formula, space group, system, experiment, method, calculated band gap [eV]
AgCdAlTe3, Cm, "(010) surface, 8.9 Å film", -, HISS+SOC, 2.48
RbLiZnTeS, C2221, -, -, PBE0, 3.57
Hf2Ta3Si4, P21/c, "(100) surface, 12.8 Å film", -, v2-sregTM, 0.00
Zr2TaAu2, I4/mmm, -, -, vdW-DF3-opt1, 0.00
Hf3RhPd2Al3, P-62m, "(10-10) surface, 6.2 Å film", -, HSEsol, 0.00
hexagonal CaPt6B2, P6/mmm, "(10-11) slab, d_slab = 3.6 Å", -, HSE06, 0.00
monoclinic Pd3Cu7, C2/m, "(100) slab, d_slab = 6.4 Å", -, PBEsol, 0.00
tetragonal ZrV2Ru3, P4/mmm, "(110) slab, d_slab = 8.4 Å", -, rev-vdW-DF2, 0.00
triclinic Zn5TeS2Se2, P1, -, -, GW (G₀W₀@PBEsol), 2.64
HoB12, Fm-3m, -, "band gap = 0 eV (metallic, no gap)", OFR2, 0.00
tetragonal MgTiIrPt, I-4m2, -, -, rMS-RPBEl, 0.00
ferroelectric orthorhombic hafnia, -, "(110) slab, d_slab = 10.9 Å", bulk HfO2 (phase not stated): band gap = 5.65 eV (300 K), HISS, 5.89
tetragonal SrMg2Ag4, I4/mmm, "(100) slab, d_slab = 10.7 Å", -, HISS, 0.00
V5Mo3, P4/mmm, "(110) surface, 6.4 Å film", -, r2SCAN+rVV10, 0.00
tetragonal TiPd2, I4/mmm, -, -, r2SCAN, 0.00
orthorhombic LaSmRh4Si4, Cmmm, -, -, HSE06, 0.00
MgO, P63mc, "(11-20) surface, 8.1 Å film", "bulk MgO (magnesia, Fm-3m): band gap = 7.8 eV", HSE06, 4.45
La3Co2Ge4, C2/m, "(010) surface, 4.2 Å film", -, HISS, 0.00
orthorhombic Sn3Si6C, Imm2, "(100) slab, d_slab = 7.8 Å", -, PBEsol, 0.00
orthorhombic Sr2MgSb2, Cmc2_1, -, -, LDA, 0.78
tetragonal CuAl2AsSe2, I-4m2, "(100) slab, d_slab = 9.9 Å", -, SCAN, 0.00
tetragonal MgSc2Fe, P4/mmm, "(110) slab, d_slab = 11.0 Å", -, MS1, 0.00
Cd3Y3Au2Ag, P-62m, -, -, HSE06, 0.00
tetragonal KLi2VO4, I-42m, -, -, HSE06, 5.58
tetragonal Sc5As4S, I4/m, "(100) slab, d_slab = 8.5 Å", -, r2SCAN+SOC, 0.00
monoclinic ZnCdHg6Te8, Pm, -, -, LDA, 0.00
trigonal SrCaCu2As2, P-3m1, -, -, HSE06, 0.62
cubic Ga4Bi3Sb, P-43m, -, -, HSE06, 0.00
RuRh, -, "thin (10-11)-oriented layer, ~9 Å thick ({20-21} of the parent hexagonal lattice)", -, HSE06, 0.00
trigonal Ru2Rh, P-3m1, "(10-11) slab, d_slab = 9.2 Å", -, HSE06, 0.00
CsNa2Bi, Fm-3m, "(110) surface, 5.7 Å film", -, GW (G₀W₀@PBEsol), 0.69
tetragonal Li2RaSiS4, I-42m, "(100) slab, d_slab = 9.9 Å", -, N12, 2.83